DFT results

| compound | functional | Si 2p shift of the left atom [eV] | Si 2p shift of the right atom [eV] |
|---|---|---|---|
| Cl-terminated Si dimer (one Cl per Si atom) | r²SCAN ΔSCF with a full core hole | 0.77 | 0.77 |